Calculations on an H atom (of a hydroxyl; nearest O at 0.982 and 1.89 Å; its O has In at 2.13 Å (which has 5 O), In at 2.16 Å (6 O)) at interstitial H (charge -1; as a hydroxyl; nearest metals Zn at 2.3 Å, In at 2.5 Å, In at 2.6 Å, In at 3.0 Å and Ga at 3.5 Å) in amorphous InGaZnO4 of low density (5.53 g/cm³) with r²SCAN (remark: such values missed their lab check, which had only other elements; a learned potential made the glass; metals trap two of the electrons, and in HSE06 such forms are almost never as stable as charge +1; includes a lasting rearrangement of the glass) yield a ²H C_Q of 0.241 MHz and an electric field gradient asymmetry parameter of 0.03.